First-principles data

Ba25PbF54 [Imm2] by r²SCAN → bulk modulus B 56 GPa